1. amorphous InGaZnO4 cooled from the melt at 270 K/ps, Zn atom (bonded to 4 O; 3.12 Å from the defect) at an O vacancy (charge +2; the missing O was bonded to 1 In, 1 Ga and 1 Zn; nearest metals Ga at 1.7 Å, Zn at 2.4 Å, In at 2.9 Å, Zn at 3.1 Å and In at 3.6 Å): LAK on r2SCAN geometries (remark: such values missed their lab check; a learned potential made the glass; the structure isn't a minimum in HSE06) C_Q(⁶⁷Zn) 20.8 MHz
2. amorphous In-Zn mixed oxide with a molar In-to-Zn ratio of 1:2, Zn atom (neighbours O at 1.91, 1.94 and 1.95 Å; H at 1.70 Å; nearest metal In at 2.87 Å; 1.7 Å from the defect) at an O vacancy holding one H (charge -1; as H on metal; the missing O was bonded to 2 In and 2 Zn; nearest metals Zn at 1.9 Å, Zn at 2.0 Å, In at 2.2 Å, In at 2.4 Å and Zn at 3.3 Å): LAK on r2SCAN geometries (remark: such values missed their lab check; a learned potential made the glass; it may ionize in a larger cell; metals trap two of the electrons, and in HSE06 such forms are almost never as stable as charge +1) C_Q(⁶⁷Zn) -16.3 MHz, quadrupolar asymmetry 0.61
3. a-In–Ga–Zn–O with cation ratio In:Ga:Zn = 2:2:1, Zn atom (bonded to 4 O at 1.88 to 2.12 Å), sample 2, generated by quenching, no defect introduced: r2SCAN with semicore states (remark: such values missed their lab check; a learned potential made the glass; the sign means little, as η is near 1) C_Q(⁶⁷Zn) -23.9 MHz
4. a-In–Ga–Zn–O with cation ratio In:Ga:Zn = 3:1:2, Zn atom (bonded to 4 O; 3.58 Å from the defect) at interstitial H (charge +1; as a hydroxyl; nearest metals In at 2.4 Å, In at 2.6 Å, In at 2.8 Å, In at 2.9 Å and In at 3.4 Å): LAK on r2SCAN geometries (remark: such values missed their lab check; a learned potential made the glass) C_Q(⁶⁷Zn) 35.6 MHz
5. amorphous Ga-Zn oxide (Ga:Zn = 1:5), Zn atom (bonded to 4 O at 1.95 to 2.06 Å), defect-free, quenched sample 1: HSE06 on r2SCAN geometries (remark: such values missed their lab check; a learned potential made the glass) C_Q(⁶⁷Zn) 16.0 MHz
6. amorphous In-Zn oxide (In:Zn = 1:1), Zn atom (bonded to 4 O at 1.90 to 2.03 Å), defect-free, quenched sample 1: DFT-r2SCAN (remark: such values missed their lab check; a learned potential made the glass) C_Q(⁶⁷Zn) -21.7 MHz, quadrupolar asymmetry 0.63
7. amorphous Ga-Zn oxide (Ga:Zn = 1:2), Zn atom (bonded to 4 O; 2.86 Å from the defect) at interstitial H (charge -1; as H on metal; nearest metals Zn at 1.6 Å, Zn at 1.7 Å, Zn at 2.9 Å, Ga at 3.0 Å and Zn at 3.2 Å): HSE06 on r2SCAN geometries (remark: such values missed their lab check; a learned potential made the glass; usually not the lowest form at this charge) C_Q(⁶⁷Zn) 32.6 MHz
8. a-In–Ga–Zn–O with cation ratio In:Ga:Zn = 1:1:2, Zn atom (bonded to 3 O; 2.95 Å from the defect) at interstitial H (charge +1; as a hydroxyl; nearest metals Zn at 2.4 Å, Zn at 2.6 Å, Zn at 2.9 Å, In at 2.9 Å and In at 3.4 Å): LAK on r2SCAN geometries (remark: such values missed their lab check; a learned potential made the glass) C_Q(⁶⁷Zn) 52.5 MHz